First-principles data

Q: What does PBE+D3(BJ) give for AgInS2 (R-3m)?
A: The computed energy gap is 0.00 eV.
Experimentally, AgInS2 (chalcopyrite, I-42d) has a band gap of 1.87 eV (300 K).